Computed values

K2AgCuTe2 (P-6m2) by evGW@r2SCAN → theoretical electronic band gap 1.55 eV
triclinic Ba₂Sr₂Ti₂Te₇Se (P1), at 4 gigapascals by r2SCANh → theoretical electronic band gap 1.26 eV